DFT results

[HSE06 (relaxed in HSE06)] self-trapped holes (a peroxide at charge +2) in amorphous In-Ga-Zn oxide (In:Ga:Zn = 1:1:2), on atoms within a few Å of an O site at the top of the valence band, originally bonded to Zn at 1.83 Å, Zn at 1.91 Å, Zn at 1.92 Å (remark: a learned potential made the glass; not checked against measurements, and a related check on crystals missed; one site in one model): correlation energy U = 0.21 eV
[LC-ωPBE-D3(BJ)/SMD//B3LYP-D4] reaction in water in which HO2⁻ retains its O–O bond while cleaving the Zr–O bond of a Zr(OH)3-OZr(OH)3 cluster used to model ZrO2, pathway with the entering group first bound to the metal, at 1 M etchant with 3 more explicit waters (remark: this method missed its lab check; includes the metal's uptake of water; the metal may hold too few waters; forms with a further bridge, which can be much lower, were left out): reactant-complex free energy at 25 °C, referenced to the free reactants = -65.1 kJ/mol, Gibbs energy change at 25 °C from the separated reactants to the first intermediate (bond uncleaved, metal bearing a new group other than water) = -77.6 kJ/mol, Gibbs free energy of the second transition state (H transfer) relative to the separated reactants at 25 °C = -76.2 kJ/mol, ΔG(IM2) relative to isolated reactants (bond unbroken, new metal-bound group other than H₂O, T = 25 °C) = -89.4 kJ/mol, relative Gibbs energy of TS3 at 25 °C (Zr-O bond formation and H transfer, separated reactants = 0) = -70.4 kJ/mol, IM3 free energy (ΔG) measured from the separate reactants at 25 °C with a new group other than water attached to the metal before bond cleavage = -101.8 kJ/mol
[CCSD(T)//ωB97X-D3(BJ)] gaseous SeI4, name: selenium tetraiodide (remark: not checked against measurements): vertical ionization energy = 8.24 eV, adiabatic ionization energy (rearranged cation) = 7.57 eV, adiabatic electron affinity (rearranged anion) = 3.82 eV
[transition-state theory on HSE06-D3(BJ)//r²SCAN+rVV10] amorphous SiO2 with 4.1 OH per nm², reaction O-[C4H12NSi]* + MoOF4 → O-MoOF3* + [C4H12NSi]F at a full inhibitor layer of bis(dimethylamino)dimethylsilane (bound by SiMe2(NMe2)2 + H* → SiC4H12N* + C2H7N; 2.1 per nm²), 1.45 nm² cell, gas at 10 Pa (remark: not checked against measurements; one patch of a glass that a learned potential made; the slab has a lower form; with estimated vibrations): log10 of the net turnover frequency in s⁻¹ at 250 °C, neglecting competing reactions = -12.6, log10 of the net turnover frequency in s⁻¹ at 400 °C, neglecting competing reactions = -10.0, log10 of the net turnover frequency in s⁻¹ at 550 °C, neglecting competing reactions = -8.3
[RPBE ΔSCF on r²SCAN+rVV10 geometries] Ru(0001), with a quarter layer of O in hcp hollows (2×2), Cl atom (bonded to Mo, and to 2 Ru of the surface) of intact adsorbed MoOCl4, coverage 0.99 per nm² (remark: not checked against measurements; at best metastable, as a reacted form is lower): Cl 2p3/2 binding energy shift relative to Cl bonded to Mo in gas-phase MoOCl4 (work function of the adsorbate-free surface added) = -1.82 eV
[HSE06] TaN(001)/a-Al2O3/TaN(001) stack with an interstitial O, embedded 2.9 Å in the electrode at interface 1, 8.0×10¹³ cm⁻² (remark: one site in one model; the defect moves or rebonds away from this site): charge state of the O atom by Bader charge partitioning = -1.37 e
[a mean-field microkinetic model on optB88-vdW//rev-vdW-DF2 (worse than guessing on published processes)] thermal ALD of molybdenum films on Mo(321) from MoCl5, with HCOOH as the second reactant, doses: 10 Pa for 2 s then 100 Pa for 10 s, with 5 s purges (remark: this model missed its lab check; every site acts as a step edge in the model; etching; that may be false, as this functional puts deposition too far uphill): net GPC (Mo, 400 °C) = -0.25 atoms/nm²
[r2SCAN] amorphous InGaZnO4 (cooled at 270 K/ps), In atom (bonded to 5 O; to 6 O without the defect; 2.60 Å from the defect) at an O vacancy holding one H (charge +1; as H on metal; the missing O was bonded to 1 In and 3 Zn; nearest metals Zn at 1.9 Å, Zn at 2.3 Å, In at 2.6 Å, Zn at 2.9 Å and Ga at 3.2 Å) (remark: such values missed their lab check, which had only other elements; a learned potential made the glass; includes a lasting rearrangement of the glass): indium-115 quadrupolar coupling C_Q = 205 MHz, electric-field-gradient (EFG) asymmetry η = 0.63